formula; system; functional; remark; impurity segregation energy from substitutional solution in bulk copper, energetically most favourable site (negative if bound) [eV]
Ta at the Σ17 (410)[001] symmetric tilt grain boundary in fcc Cu; one solute atom per 0.79 nm²; RPBE; the same calculation in r2SCAN missed its lab check; -0.79